When a single gas-phase pair of neutral Xe and Bi atoms (pair potential normalized to the Coulomb repulsion of the bare nuclei, lowest electronic state obtained) is calculated with scalar-relativistic r2SCAN (remark: not checked against measurements), the screening function φ(0.4 Å) is 0.0585, the screening function φ(0.45 Å) is 0.0464, the screening function φ(0.5 Å) is 0.0376, the screening function φ(0.6 Å) is 0.0253, the screening function φ(0.7 Å) is 0.0173 and the screening function φ(0.8 Å) is 0.0123.
When the reaction Ge2H6(g) → GeH3* + GeH3* (dissociative adsorption) at neighbouring atoms of two dimers in one row (bare Si and bare Si) on 2×1-reconstructed Si(001), otherwise H-terminated (2.36 nm² surface cell) is calculated with r2SCAN+rVV10, the ΔZPE‡ (transition state minus adsorbed state) is -0.01 eV, the zero-point energy correction to the transition-state energy relative to the separated reactants is 0.00 eV, the ZPE contribution to the adsorption energy of the precursor state before reaction is 0.01 eV and the zero-point energy correction to the reaction energy from the separated reactants to the product is 0.04 eV.